First-principles data

An Al atom (bonded to 4 O at 1.70 to 1.84 Å; 2.6 Å from the defect's centre; 4.4 Å into the amorphous Al2O3 from the interface) at an O vacancy (charge +2; 5.1 Å into the amorphous Al2O3 from the interface) in a stack of amorphous Al2O3 capped with amorphous HfO2 was studied in PBEsol ΔSCF on HSE06 geometries (remark: atoms' shifts narrowly missed their lab check; one small model of the interface; includes a wider rearrangement of the stack; the frozen core made Al's shifts 12% off in test molecules), where its Al 2p chemical shift relative to the same atom in the absence of the defect equals 1.44 eV, its Al 2p initial-state shift referenced to the same atom without the defect equals 1.48 eV and its screening part of the defect-induced Al 2p core-level shift (same atom, with vs. without the defect) equals -0.04 eV.

An Al atom (bonded to 5 O at 1.79 to 2.12 Å; bonded to the added O; 2.7 Å into the amorphous Al2O3 from the interface) at interstitial O (charge 0; 2.9 Å into the amorphous Al2O3 from the interface) in a stack of amorphous InGa3Zn2O8 capped with amorphous Al2O3 was studied in r2SCAN ΔSCF on HSE06 geometries (remark: atoms' shifts narrowly missed their lab check; one small model of the interface; includes a wider rearrangement of the stack; the frozen core made Al's shifts 12% off in test molecules), where its Al 2p chemical shift relative to the same atom in the absence of the defect equals -0.06 eV.

An Al atom (bonded to 4 O at 1.75 to 1.84 Å; 3.0 Å from the defect's centre; 5.4 Å into the amorphous Al2O3 from the interface) at an O vacancy (charge +2; 5.2 Å into the amorphous Al2O3 from the interface) in a stack of amorphous Al2O3 on amorphous SiO2 was studied in PBEsol ΔSCF on HSE06 geometries (remark: atoms' shifts narrowly missed their lab check; one small model of the interface; includes a wider rearrangement of the stack; the frozen core made Al's shifts 12% off in test molecules), where its Al 2p chemical shift relative to the same atom in the absence of the defect equals 0.33 eV, its Al 2p initial-state shift referenced to the same atom without the defect equals 0.38 eV and its screening part of the defect-induced Al 2p core-level shift (same atom, with vs. without the defect) equals -0.05 eV.

Within HSE06 ΔSCF, an Al atom (bonded to 4 O at 1.68 to 1.77 Å; 3.4 Å from the defect's centre; 1.5 Å into the amorphous Al2O3 from the interface) at In on Al's site (charge 0; 0.9 Å into the amorphous Al2O3 from the interface) in a stack of amorphous Al2O3 on amorphous InGaZn4O7 (remark: atoms' shifts narrowly missed their lab check; one small model of the interface; the frozen core made Al's shifts 12% off in test molecules) is found to have an aluminum 2p binding energy minus its average over the interior of the amorphous Al2O3 lacking the defect of -1.32 eV.

The complex formed by an oxygen atom occupying a carbon lattice site and an aluminum atom occupying a silicon lattice site in 4H-carborundum (4H polytype, charge -1, on the Si site with 4 C at 1.88 to 1.89 Å and the C site with 4 Si at 1.88 to 1.90 Å, atom: Al with 1 O at 1.91 Å and 3 C at 1.97 to 2.02 Å, part of the defect) was studied in r2SCAN ΔSCF (remark: such values missed their lab check, which had only other elements), where its Al 2p XPS chemical shift vs. Al on the Si site (q = -1) equals 0.72 eV, its Al 2p BE shift due to initial-state effects, relative to the Al-on-Si defect at q = -1 equals 0.80 eV and its final-state component of the Al 2p CLS (vs. Al_Si with q = -1) equals -0.08 eV.

Within PBEsol ΔSCF on r2SCAN geometries, Cu on Al's site in rhombohedral LaAlO3 (space group R-3c) (charge -2, atom: Al with 6 O at 1.80 to 1.93 Å, 3.9 Å from the defect) (remark: such values missed their lab check, which had only other elements) is found to have an Al 2p XPS chemical shift relative to the defect-free host of -0.47 eV.

Within HSE06 ΔSCF, an Al atom (bonded to 4 O at 1.79 to 1.89 Å and 1 F at 1.83 Å; bonded to the added F; 1.4 Å into the amorphous Al2O3 from the interface) at a Ga dangling bond (backed by three As) with added F (charge 0; 0.6 Å into the In0.5Ga0.5As from the interface) in a stack of Al2O3 on In0.5Ga0.5As(110) (remark: atoms' shifts narrowly missed their lab check; one small model of the interface; the alloy is an ordered stand-in; the frozen core made Al's shifts 12% off in test molecules) is found to have an Al 2p chemical shift relative to the same atom in the absence of the defect of -0.07 eV.

Within r2SCAN ΔSCF, O on As's site next to Si on Al's site in zinc-blende AlAs (space group F-43m) (charge 0, atom: Al with 1 O at 1.89 Å and 3 As at 2.46 to 2.52 Å, 1.9 Å from the defect) (remark: such values missed their lab check, which had only other elements; one k-point can split like atoms by about 0.3 eV) is found to have an Al 2p XPS chemical shift relative to the defect-free host of 0.84 eV, an initial-state contribution to the Al 2p core-level shift relative to the perfect crystal of 0.69 eV and a screening contribution to the Al 2p binding-energy shift with respect to the pristine crystal of 0.15 eV.

An Al atom (bonded to 4 N at 1.79 to 1.90 Å; 1.8 Å from the defect's centre; 1.5 Å into the Al0.25Ga0.75N from the interface at the N face (000-1) of Al0.25Ga0.75N) at an N dangling bond (backed by two Ga and one Al) (charge -1; 1.0 Å into the Al0.25Ga0.75N from the interface at the N face (000-1) of Al0.25Ga0.75N) in a stack of slab of Al0.25Ga0.75N with SiO2-covered polar faces was studied in r2SCAN ΔSCF on HSE06 geometries (remark: atoms' shifts narrowly missed their lab check; one small model of the interface; the frozen core made Al's shifts 12% off in test molecules), where its Al 2p chemical shift relative to the same atom in the absence of the defect equals -1.15 eV.

Within HSE06 ΔSCF on r2SCAN geometries, the complex formed by the nitrogen self-interstitial and a gallium atom occupying an aluminum lattice site in wurtzite aluminium nitride (space group P63mc) (charge -3, atom: Al with 5 N at 1.85 to 2.06 Å, 2.0 Å from the defect) (remark: such values missed their lab check, which had only other elements) is found to have an Al 2p XPS chemical shift relative to the defect-free host of -1.96 eV.